First-principles data

## GeHgSe2 (Pmn2_1), ε_biax = -2.4% in the (001) plane
PBEsol results
lattice constant a: 3.822 Å
lattice constant b: 4.451 Å
lattice constant c: 10.72 Å
density: 7.854 g/cm³
mean distance to the nearest neighbour: 2.524 Å
shortest distance from Se to its first shell of neighbours: 2.469 Å

## CeCdCuO4 (cerium cadmium copper oxide) (I4mm), +1.5% axial strain in the [110] direction
r²SCAN results
lattice constant a: 3.895 Å
lattice constant c: 11.65 Å
density: 7.143 g/cm³
mean distance to the nearest neighbour: 2.126 Å
shortest distance from Cu to its first shell of neighbours: 1.951 Å
longest distance from Cu to its first shell of neighbours: 1.951 Å

## Ge5Si3 (P3m1), ε_biax = +1.5% in the (0001) plane
PBE results
lattice constant a: 4.037 Å
lattice constant c: 13.00 Å
density: 4.049 g/cm³
mean distance to the nearest neighbour: 2.436 Å
shortest distance from Si to its first shell of neighbours: 2.418 Å
longest distance from Si to its first shell of neighbours: 2.460 Å

## GeSiTa2 (Pmm2), +1.5% axial strain in the [010] direction
PBEsol results
lattice constant a: 3.152 Å
lattice constant b: 4.108 Å
lattice constant c: 4.977 Å
density: 11.92 g/cm³
mean distance to the nearest neighbour: 2.684 Å
shortest distance from Ta to its first shell of neighbours: 2.673 Å

## Co3Mn2S2 (cobalt manganese sulfide) (R-3m)
PBEsol results
lattice constant a: 5.024 Å
lattice constant c: 11.94 Å
density: 6.696 g/cm³
mean distance to the nearest neighbour: 2.214 Å
shortest distance from Mn to its first shell of neighbours: 2.432 Å
longest distance from Mn to its first shell of neighbours: 2.512 Å

## MoMnPb2Sn2 (C222)
PBE results
lattice constant a: 5.756 Å
lattice constant b: 9.960 Å
lattice constant c: 13.95 Å

## α-quartz-type ferric orthophosphate, ε_biax = -0.5% in the (11-20) plane
PBEsol results
remark: not the ground state
lattice constant a: 5.091 Å
lattice constant c: 11.25 Å
density: 2.965 g/cm³
mean distance to the nearest neighbour: 1.595 Å
shortest distance from P to its first shell of neighbours: 1.542 Å
longest distance from P to its first shell of neighbours: 1.545 Å
observed: unstrained FePO4 (berlinite type, P3121): a = 5.036, c = 11.255 Å (single crystal, X-ray diffraction); unstrained FePO4 (α, trigonal, P3121): density = 3.02 g/cm³

## Sn3STe2 (P-3m1), P-3m1 order with 33% unlike pairs
PBE results
lattice constant a: 4.401 Å
lattice constant c: 10.73 Å
density: 5.933 g/cm³
mean distance to the nearest neighbour: 3.075 Å

## Hf3TiNb2N6 (hafnium titanium niobium nitride) (C2/m), -3% axial strain in the [001] direction
r²SCAN results
lattice constant a: 13.75 Å
lattice constant b: 3.188 Å
lattice constant c: 6.098 Å
density: 10.91 g/cm³
mean distance to the nearest neighbour: 2.182 Å
shortest distance from Hf to its first shell of neighbours: 2.155 Å

## RuFe3C4 (ruthenium iron carbide) (R3)
LDA results
lattice constant a: 5.839 Å
lattice constant c: 6.977 Å
density: 7.658 g/cm³
mean distance to the nearest neighbour: 1.874 Å
shortest distance from Ru to its first shell of neighbours: 1.960 Å
longest distance from Ru to its first shell of neighbours: 2.009 Å

## Ge13Si3 (Cm), -0.5% uniaxial strain along [010]
PBE results
lattice constant a: 26.46 Å
lattice constant b: 4.021 Å
lattice constant c: 6.991 Å
density: 4.609 g/cm³
mean distance to the nearest neighbour: 2.457 Å
shortest distance from Si to its first shell of neighbours: 2.432 Å

## RuH3 (ruthenium hydride) (R-3c)
PBE results
lattice constant a: 4.360 Å
lattice constant c: 9.445 Å
density: 6.669 g/cm³
mean distance to the nearest neighbour: 1.744 Å
shortest distance from Ru to its first shell of neighbours: 1.744 Å
longest distance from Ru to its first shell of neighbours: 1.744 Å

## W3MoSe4Te4 (Pm), -2.4% uniaxial strain along [100]
rev-vdW-DF2 results
lattice constant a: 5.760 Å
lattice constant b: 3.436 Å
lattice constant c: 13.88 Å
density: 8.917 g/cm³
mean distance to the nearest neighbour: 2.593 Å
shortest distance from Se to its first shell of neighbours: 2.524 Å

## SnGe2Se3 (P-3m1), +2% biaxial strain in the (0001) plane
PBEsol results
lattice constant a: 4.099 Å
lattice constant c: 9.705 Å
density: 5.888 g/cm³
mean distance to the nearest neighbour: 2.845 Å
shortest distance from Sn to its first shell of neighbours: 2.959 Å
longest distance from Sn to its first shell of neighbours: 2.959 Å

## WMoO6 (tungsten molybdenum oxide) (P2_1/m), ε_biax = -0.5% in the (001) plane
PBEsol results
lattice constant a: 3.944 Å
lattice constant b: 5.276 Å
lattice constant c: 10.65 Å
density: 5.630 g/cm³
mean distance to the nearest neighbour: 1.818 Å
shortest distance from O to its first shell of neighbours: 1.719 Å

## magnesium titanium trioxide (I4/mcm)
PBE results
lattice constant a: 5.313 Å
lattice constant c: 7.534 Å
density: 3.753 g/cm³
mean distance to the nearest neighbour: 1.998 Å
shortest distance from Ti to another atom: 1.884 Å
observed: MgTiO3 (geikielite, rhombohedral, R-3): density = 3.896 g/cm³ (X-ray)